Calculated properties

Task: estimate the r²SCAN result for Ar at an interstitial site in tetragonal F2Mg (remark: the guest may have taken a host atom's site; this charge state isn't settled).
Answer: nearest-neighbor Ar-Mg distance (charge state +1) 2.33 Å

Task: estimate the r²SCAN result for a B dopant on a Si site neighboring a vacancy on the N sublattice in beta-N4Si3 (3-coordinate N site, mean N–Si bond length 1.73 Å, spin-only moments 1 μB (charge +1) and 0 μB (charge 0)) (remark: one charge is never the lowest (negative U); such barriers missed their lab check, and real ones can be far lower).
Answer: classical activation energy for electron capture at charge +1, from the CC diagram 1.85 eV

Task: estimate the RPBE//rev-vdW-DF2 result for the CH3CO* fragmentation step giving CH3* + CO* on an Rh(100) slab (remark: not checked against measurements).
Answer: surface reaction energy ΔE, each adsorbate in its own cell -0.30 eV

Task: estimate the HSE06 on r2SCAN geometries result for an O atom (bonded to 1 In, 1 Ga and 1 Zn at 1.87 to 2.03 Å) in a-In–Ga–Zn–O with cation ratio In:Ga:Zn = 3:1:1 (defect-free quenched configuration #8) (remark: such values missed their lab check; a learned potential made the glass).
Answer: C_Q (e²qQ/h) of ¹⁷O 4.90 MHz

Task: estimate the PW6B95-D3(BJ)//ωB97X-D3(BJ) result for the gas-phase reaction Rh(C2H4)2(acac) + CH3CH2I → Rh(C2H4)2(C2H5)(acac)I (acac: acetylacetonate) (remark: the same calculation in ωB97M-V missed its lab check on transition metals' reaction enthalpies).
Answer: heat of reaction ΔH at 298 K -14.6 kJ/mol

Task: estimate the G0W0@ωB97X-D3(BJ)//ωB97X-D3(BJ) result for gaseous TiCp(NMe2)3 (name: (cyclopentadienyl)tris(dimethylamido)titanium) (remark: not checked against measurements).
Answer: ionization energy of occupied level 7, counted from the highest, degenerate levels grouped 12.5 eV, ionization energy of occupied level 8, counted from the highest, degenerate levels grouped 13.1 eV, ionization energy of occupied level 9, counted from the highest, degenerate levels grouped 13.4 eV, ionization energy of occupied level 10, counted from the highest, degenerate levels grouped 13.5 eV, ionization energy of occupied level 11, counted from the highest, degenerate levels grouped 14.5 eV and ionization energy of occupied level 12, counted from the highest, degenerate levels grouped 14.8 eV

Task: estimate the rev-vdW-DF2 result for the band of the umbrella of CH3 bonded to C (2 modes per cell) at the reacting site after the step O-HfCl3* + iPrOH → O-HfCl2(OiPr)* + HCl (earlier: HfCl4 binds at O-H and loses Cl as HCl) on (101)-oriented alpha-cristobalite SiO2 with 4.9 Q3 Si-OH surface sites per nm² (lateral cell size 1.6 nm²) (remark: such values missed their lab check in r2SCAN+rVV10; the product may have lower forms).
Answer: harmonic freq. (intensity-weighted avg.) 1351 1/cm

Q: What does harmonic transition-state theory on RPBE//rev-vdW-DF2 give for SiI3N(CH3)2* → N(CH3)2* + SiI3* on the Si-terminated HfSi(210) surface (b < c < a) (remark: it probably has a faster way to split; only an estimate, as no saddle converged)?
A: The base-10 logarithm of the reactive sticking coefficient at 300 °C is -3.7.

Task: estimate the HSE06 on r2SCAN geometries result for rutile GeO2 (P42/mnm) doped with Nb on 4.17% of the Ge sites (1.5×10²¹ cm⁻³) (periodic dopants in the neutral charge state, lattice vectors of the r2SCAN-relaxed undoped host, spin-orbit effects omitted) (remark: not checked against measurements; one dopant per cell can't show mixed charge states).
Answer: number of free charge carriers in the host bands per impurity atom 0.00

Task: estimate the HSE06 ΔSCF on r2SCAN+rVV10 geometries result for an N atom (bonded to 2 H and N, and to Ga of the surface; donating an H bond to N; one of 2 alike) of intact adsorbed N2H4 on clean (10-10) surface of GaN (surface coverage 1.01 nm⁻²) (remark: not checked against measurements).
Answer: BE(N 1s) − BE(N 1s, N bonded to 2 H and N in N2H4 gas) 0.50 eV

Task: estimate the HSE result for a Ca dopant on a Hf site neighboring a W dopant on a Hf site in m-HfO2 (charge -1, spin 1/2, about C1 symmetry, nucleus: O with 1 W at 1.91 Å, 1 Hf at 2.03 Å and 1 Ca at 2.22 Å, 1.91 Å from the atom with the most spin) (remark: the sign means little, as η is near 1).
Answer: oxygen-17 quadrupole coupling constant (QCC) 3.05 MHz and electric field gradient asymmetry parameter 0.98

Task: estimate the LAK on r2SCAN geometries result for a Ga atom (with a share of the trapped electrons; neighbours O at 1.91, 1.93 and 1.98 Å; nearest metal Zn at 2.42 Å; 1.71 Å from the defect) at an O vacancy with one H 2.0 Å away (charge -1; as H on metal; the missing O was bonded to 1 In, 1 Ga and 1 Zn; the metals nearest to the vacant site are Zn at 1.6 Å, Ga at 1.7 Å, In at 2.3 Å, Zn at 3.4 Å and In at 3.4 Å) in a-In–Ga–Zn–O with cation ratio In:Ga:Zn = 5:1:6 (remark: such values missed their lab check; a learned potential made the glass; it may ionize in a larger cell; metals trap two of the electrons, and in HSE06 such forms are almost never as stable as charge +1).
Answer: ⁷¹Ga quadrupolar coupling constant C_Q -24.2 MHz and quadrupolar asymmetry parameter ηQ 0.73

Q: What does HSE give for an O vacancy with added N near the interface of SiO2 on the polar faces of 4H-SiC (0.9 Å deep in amorphous SiO2 measured from interface 1, SiO2 on the (0001) Si face of 4H-SiC) (remark: one site in one model; shallow levels aren't counted)?
A: The stable charge state at the VBM of 4H-SiC is 0.00 e and the lowest-formation-energy charge state at the 4H-SiC conduction band minimum is -1 e.

Q: What does PBEsol on r2SCAN geometries give for an extra Zr atom in amorphous Ru80P20 (relaxed from the largest voids, mean over sites) (remark: not checked against measurements; a learned potential made the glass; other atoms move most in some hops)?
A: The solution energy at the easiest hop's saddle against bulk Zr is 1.21 eV.

Q: What does HSE give for Be on Ba's site in rhombohedral BaTiO3 (R3m) (with the pure elements as reservoirs) (remark: not checked against measurements)?
A: The E_form (EF at midgap) is 3.21 eV, the favoured charge state with the Fermi energy at the middle of the band gap is 0.00 e, the defect formation energy at the valence band maximum (q = +2) is 1.03 eV and the defect formation energy at the valence band maximum (q = 0) is 3.21 eV.

Task: estimate the harmonic transition-state theory on RPBE//rev-vdW-DF2 result for the reaction Ru(C2H5)Cp(CO)2* → Ru(C2H5)Cp(CO)* + CO* on Ru(10-15) precovered with 8.9 CO per nm² (simulation cell of 1.69 nm² in the surface plane) (remark: any barrier to entering the layer is left out; may be too fast, as any rise to the separated fragments isn't counted).
Answer: common logarithm of the reaction probability per surface collision from the gas phase at 300 °C, layer blocking not included -29.8

Q: What does optB88-vdW//rev-vdW-DF2 give for the reaction Mo(CH2CHCH2)Cp(CO)2* → MoCp(CO)2* + CH2CHCH2* on Mo(321) precovered with 10.8 H per nm² (simulation cell of 1.67 nm² in the surface plane) (remark: the same calculation in rev-vdW-DF2 missed its lab check on clean surfaces' barriers)?
A: The ETS − E(gas-phase reactant) is -1.92 eV.

Q: What does r2SCAN with half a core hole give for an O atom (neighbours Ga at 1.82 Å (which has 4 O), In at 2.05 Å (5 O), In at 2.15 Å (6 O); 1.91 Å from the defect) at an O vacancy (charge +2; the missing O was bonded to 2 In, 1 Ga and 1 Zn; nearest metals In at 2.3 Å, In at 2.6 Å, Zn at 2.7 Å, Ga at 2.7 Å and In at 3.4 Å) in a-In–Ga–Zn–O with cation ratio In:Ga:Zn = 2:3:1 (broadened by 1 eV, energy scale aligned to the experimental peak of ZnO) (remark: not checked against measurements; a learned potential made the glass)?
A: The O K-edge XAS peak cross-section (1st of 4 peaks) is 0.92 Mb, the O K-edge XAS peak cross-section (peak 2 of 4) is 1.21 Mb, the maximum cross-section of the 3rd of 4 peaks in the O K-edge absorption spectrum is 0.72 Mb and the oxygen K-edge X-ray absorption cross section at peak 4 of 4 is 0.71 Mb.

Task: estimate the PBEsol ΔSCF on HSE06 geometries result for an O atom (bonded to 3 Hf at 2.05 to 2.14 Å; 0.4 Å from the defect's centre; 3.2 Å into the monoclinic HfO2 from the interface) at an O vacancy (charge +2; 3.5 Å into the monoclinic HfO2 from the interface) in a stack of interface model of monoclinic HfO2(001) on a-SiO2 (remark: atoms' shifts narrowly missed their lab check; one small model of the interface; atoms move off their sites; the defect has rebonded away from its first site).
Answer: O 1s core-level shift relative to the mean binding energy inside the defect-free monoclinic HfO2 0.64 eV, O 1s ΔBE, initial-state part (ref. mean line inside defect-free m-HfO2) 0.64 eV and O 1s final-state shift relative to the mean line of the defect-free monoclinic HfO2 interior 0.00 eV

Task: estimate the HISS result for Pt on Mg's site in MgO (Fm-3m) (net spin 2 μB at charge 0 and 1 μB at charge -1).
Answer: generalized coordinate change ΔQ, charge states 0/-1 1.95 amu^½ Å and peak atomic displacement for the 0/-1 charge-state pair 0.23 Å

Task: estimate the HSE result for a Cl dopant on a C site neighboring a vacancy on the Si sublattice in 4H-CSi (P6_3mc, #186) (hexagonal Si site plus cubic (k) C site, M(q = +2) = 1 μ_B, M(q = +1) = 2 μ_B) (remark: the spin is unsure; may be a broken-symmetry spin state).
Answer: transition level ε(+2/+1) measured from the VBM 0.84 eV and transition level ε(+2/+1) measured down from the CBM 2.30 eV

Task: estimate the r²SCAN result for an O atom (bonded to 3 Ga; 3.36 Å from the defect) at an O vacancy (charge +2; the missing O was bonded to 3 Ga; nearest metals Ga at 2.6 Å, Ga at 2.7 Å, Ga at 2.8 Å, Ga at 3.0 Å and Ga at 3.4 Å) in a-GaZnO (Ga:Zn = 5:1) (remark: such values missed their lab check; a learned potential made the glass).
Answer: C_Q (e²qQ/h) of ¹⁷O 5.01 MHz and quadrupolar asymmetry parameter ηQ 0.47

Q: What does HSE06 ΔSCF give for a Ge atom (bonded to 3 Si at 2.38 to 2.41 Å and 1 Ge at 2.43 Å; 4.8 Å from the defect's centre; 6.2 Å into the Si0.75Ge0.25 from the interface) at interstitial H (charge -1; 8.7 Å into the Si0.75Ge0.25 from the interface) in a stack of SiO2/Si0.75Ge0.25(001) system with the in-plane lattice parameter fixed to that of Si (remark: atoms' shifts narrowly missed their lab check; one small model of the interface; the alloy is an ordered stand-in)?
A: The Ge 2p binding energy minus its average over interior sites of the Si0.75Ge0.25 without the defect is -0.35 eV.

Q: What does HSE06 on r2SCAN geometries give for an In atom (bonded to 6 O at 2.04 to 2.44 Å) in a-InGaO (In:Ga = 1:5) (defect-free quenched configuration #7) (remark: such values missed their lab check, which had only other elements; a learned potential made the glass)?
A: The ¹¹⁵In nuclear quadrupole coupling constant (C_Q) is -297 MHz.